Simulation summary

Q: What does HSE06 (relaxed in HSE06) give for N on O's site in amorphous In-Ga oxide (In:Ga = 3:1) (at an O site originally bonded to Ga at 1.85 Å, In at 2.17 Å, In at 2.31 Å, In at 2.32 Å) (remark: a learned potential made the glass; not checked against measurements, and a related check on crystals missed; the RPA puts such levels lower in energy; one site in one model; includes a lasting rearrangement of the glass)?
A: The transition level (+/−) below E_c is 0.68 eV.

Q: What does binary-encounter-Bethe (BEB) theory on Hartree-Fock orbitals with an ωB97M-V threshold give for gaseous Si(CH2SiMe3)(OMe)3 (name: trimethoxy(trimethylsilylmethyl)silane) (remark: not checked against measurements)?
A: The total ionisation cross section σ_ion for 10 eV electrons is 0.0243 Å², the total ionisation cross section σ_ion for 12 eV electrons is 0.407 Å², the total ionisation cross section σ_ion for 15 eV electrons is 2.47 Å², the total ionisation cross section σ_ion for 20 eV electrons is 8.60 Å², the total ionisation cross section σ_ion for 30 eV electrons is 18.4 Å² and the total ionisation cross section σ_ion for 50 eV electrons is 26.9 Å².

Task: estimate the r²SCAN+rVV10 result for the etch step (*Si)GeBr3 + H(g) → *Si• + GeHBr3(g) (H• breaking the last Ge-Si back bond, from the Ge side) on Si(111) covered by 1 ML H (one per top Si atom) (in-plane supercell area: 1.15 nm2) (remark: the saddle covers only a later part of the step).
Answer: difference in zero-point vibrational energy between the transition state and the separated reactants 0.19 eV

Task: estimate the rev-vdW-DF2//r²SCAN+rVV10 result for the reaction O-H* + HfCl4 → O-HfCl3* + HCl (first ligand exchange) on hydroxylated rutile SnO2(110), with 4.7 terminal OH and 4.7 bridging OH per nm² (1.29 nm² cell) (remark: r2SCAN+rVV10 missed its lab check on barriers; a higher saddle may lie on the way; sensitive to the slab's thickness).
Answer: TS energy vs. separated reactants -0.68 eV and reverse activation barrier measured from the adsorbed final state 0.18 eV

Q: What does HSE06 on r²SCAN+rVV10 geometries give for an unsupported (110) nanosheet comprising 6 cationic layers of t-Hf0.5Zr0.5O2 (P42/nmc) (orientation given in the axes of a 3.6 × 3.6 × 5.2 Å cell, Hf planes alternating with Zr planes, 1 HCl per surface, in-plane cell area 26 Å²) (remark: not checked against measurements)?
A: The energy of the uncleaved crystal above the bulk monoclinic phase (space group P21/c) is 124.8 meV per cation.

Q: What does HSE06 (relaxed in HSE06) give for nitrogen substituting for oxygen in amorphous indium gallium zinc oxide (In:Ga:Zn = 1:1:2) (at the oxygen site bound to gallium at 1.84 and 1.88 Å and to zinc at 1.97 Å before defect formation) (remark: a learned potential made the glass; not checked against measurements, and a related check on crystals missed; one site in one model)?
A: The acceptor level (0/−) below E_c is 0.60 eV and the acceptor ionization energy (0/−) is 1.95 eV.

Q: What does r²SCAN+rVV10 give for ilmenite-structured YAlO3 (R-3 structure at its equilibrium lattice parameters) (remark: not checked against measurements; the ilmenite-type cell's phonons weren't tested)?
A: The mean distance between yttrium and its coordinating neighbours is 2.247 Å, the effective co-ordination number of yttrium is 5.5, the mean distance between aluminum and its coordinating neighbours is 1.940 Å and the effective co-ordination number of aluminum is 5.9.

Q: What does LAK on r²SCAN geometries give for an O atom (bonded to 1 In, 2 Ga and 1 Zn; 3.30 Å from the defect) at an O vacancy holding one H (charge -1; as H on metal; the missing O was bonded to 2 In and 2 Zn; nearest metals In at 1.5 Å, In at 2.1 Å, Zn at 2.5 Å, Zn at 2.6 Å and Ga at 3.9 Å) in reduced-density amorphous InGaZnO4 (ρ = 5.24 g cm⁻³) (remark: such values missed their lab check; a learned potential made the glass; metals trap two of the electrons, and in HSE06 such forms are almost never as stable as charge +1)?
A: The ¹⁷O NMR quadrupolar coupling parameter C_Q is 1.24 MHz.

Task: estimate the ωB97M-V/C-PCM//B3LYP-D4 result for Si-Si bond cleavage in SiH2(OH)-Si(SiH3)3 (a cluster model of silicon) by HF2⁻ in aqueous solution (3 additional explicit water molecules, 1 M etchant, associative mechanism) (remark: this method missed its lab check).
Answer: overall free-energy barrier ΔG‡ (25 °C, largest climb from the reactants or any earlier minimum) 50.6 kJ mol⁻¹ and per-bond log10 TST rate (rate in s⁻¹) for 1 M etchant at T = 25 °C 3.9

Q: What does LAK give for Pd2B [#58] (remark: not checked against measurements)?
A: The G/A (ballistic) across (001) is 0.421 ×10¹⁵ S/m², the G/A (ballistic) across (100) is 0.579 ×10¹⁵ S/m², the G/A (ballistic) across (010) is 0.853 ×10¹⁵ S/m², the G/A (ballistic) across (110) is 0.689 ×10¹⁵ S/m², the G/A (ballistic) across (101) is 0.509 ×10¹⁵ S/m² and the G/A (ballistic) across (011) is 0.538 ×10¹⁵ S/m².

Q: What does r²SCAN+rVV10 give for Ga-doped rutile TiO2 with 2 Ga replacing Ti and 1 O vacancy per 8 formula units ((001) film, biaxial strain ε = +2%, minimum-energy configuration among those sampled, P1) (remark: not checked against measurements)?
A: The O-projected weight of the valence band edge is 0.97, the relative contribution of Ti orbitals to the CB edge is 0.88, the relative contribution of O orbitals to the CB edge is 0.07 and the relative contribution of Ga orbitals to the CB edge is 0.06.

Q: What does PBEsol give for wurtzite Zn0.67Mg0.33O doped with Ce (2.08% of cation sites), charge-compensated by cation vacancies (2.08% of cation sites) (single-domain, fully relaxed Zn30Mg16CeO48 supercell, one special quasi-random structure) (remark: not checked against measurements)?
A: The e33 is 1.45 C/m2, the e31 is -0.50 C/m2, the e15 is -0.38 C/m2 and the clamped-film piezoelectric coefficient e31,f is -1.23 C/m2.

Task: estimate the HSE06-D3(BJ) on r²SCAN+rVV10 geometries result for one CO molecule on free-standing monolayer h-BN with a triangular nine-atom hole (six B and three N) whose 9 rim atoms each carry one H (in its physisorption well on the way in).
Answer: calculated Γ-point energy gap E_g in a supercell with 96 sheet atoms 4.38 eV

Task: estimate the PBEsol result for P_i in 3C-carborundum [#216] (minimum-energy geometry along the jump path) (remark: a rival form or path lies close; not checked against measurements).
Answer: lowest principal value of the defect elastic dipole, q = +1, Fermi energy at the valence-band maximum (expansion positive) 26.7 eV, P_2 (principal elastic dipole components ordered P_1 ≤ P_2 ≤ P_3, positive = expansive), q = +1, E_F = E_VBM 29.2 eV and largest eigenvalue of the defect force-dipole tensor at charge +1, with the Fermi level at the valence band edge (positive when the defect expands the lattice) 44.0 eV

Task: estimate the ωB97X-D3(BJ) result for gaseous AlCl3(NCMe)⁺ (doublet, cation of: (acetonitrile)trichloroaluminium).
Answer: net atomic charge of aluminum in the Hirshfeld scheme 0.53 e, minimum Hirshfeld charge on a single Cl atom -0.13 e, maximum Cl partial atomic charge (Hirshfeld) 0.07 e, Hirshfeld charge on the acetonitrile ligand 0.45 e, Hirshfeld atomic spin population of aluminum 0.01 and lowest Hirshfeld spin population (N_α − N_β) on one Cl atom 0.00

Task: estimate the rev-vdW-DF2//r²SCAN+rVV10 result for the reaction RuCpEt(CO)2 → Ru(C5H5)Et(CO)* + CO (RuCpEt(CO)2 = dicarbonyl(cyclopentadienyl)(ethyl)ruthenium) at a full inhibitor layer of acetic acid (bound by AcOH + OH* → C2H3O2* + H2O; 0.7 per nm²) on model SiOCH: methylated a-SiO2, 2.8 Si-CH3 nm⁻², 1.4 OH nm⁻² (1.45 nm² periodic slab model) (remark: not checked against measurements; one patch of a glass that a learned potential made; the slab may have a lower form).
Answer: adsorbed-product state energy with respect to the isolated reactants 1.55 eV and overall energy change of reaction from isolated reactants to isolated products 1.78 eV